Computed values

| compound | space group | functional | remark | ΔE_mix vs. Pm-3m La3AlC and Pm-3m La3InC [meV per atom] |
|---|---|---|---|---|
| AlC2InLa6 | Fm-3m, #225 | SevenNet-0 (machine-learned potential) | doubtful: the cell and its end members may not have kept one structure | -1.473 |